Calculated properties

GeRu8Si7 (space group Cm, #8) by GGA-PBEsol => atomic volume 13.4 A^3/atom
Si2TaTi (space group R-3m, #166) by GGA-PBEsol => atomic volume 16.3 A^3/atom
O3SrTi (space group P4mm, #99) by GW (G₀W₀@PBE) => calculated smallest direct gap 3.763 eV; vs experiment: O3SrTi (cubic perovskite, Pm-3m): smallest direct gap = 3.75 eV (Γ-Γ)
B4Mn2OsTb (space group Cmcm, #63) by GGA-PBE => E_f -0.30 eV per atom
HfO6Si2 (space group C222, #21) by GGA-PBEsol (remark: doubtful) => lattice constant b 9.831 Å, avg. NN distance at the Hf site (4 neighbors) 1.928 Å
La4S3Te3 (space group R3m, #160) by r²SCAN+rVV10 => direction-averaged hole mass mh (harmonic mean) 2.355 m₀
K5NaTe3 (space group P-62m, #189) by r²SCAN => electron band mass 0.28 m₀
GdMoRe3Si2 (space group Pnnm, #58) by PBE+U => maximum local spin moment 6.890 Bohr magnetons
TiSiC2 (space group Cm), -2.4% biaxial strain in the (001) plane by GGA-PBE (remark: doubtful) => electron band mass 1.68 m₀
BiFeMoP (space group Pm, #6), cell parameters taken from FeMoPSb by GGA-PBE => nearest-neighbor distance averaged over all atoms 2.371 Å, first-shell ⟨d⟩ at the Bi site 2.798 Å
CrMoO6 (space group P4/mmm, #123) by GGA-PBEsol => atomic volume 12.6 A^3/atom
WGeSi (space group I4mm), -3.6% uniaxial strain along [110] by GGA-PBE => mean transverse strain ε_trans 0.606 %